DFT results

PBEsol predicts that ReTiB3 (111) [Cmcm] has an electron work function of 4.61 eV. r2SCAN predicts that BiNbO5 [P-1] has a formation energy of -1.81 eV atom⁻¹.